Simulation summary

LiReO4 in P63mc was studied in DFT-PBE, where its ΔEf equals -1.93 eV per atom. Experiment gives LiReO4 (phase not stated) a formation enthalpy of -1060.4 kJ/mol (298.15 K).
Within r²SCAN+U, ZnCoVO4 in Imma is found to have a ΔEf of -1.93 eV per atom.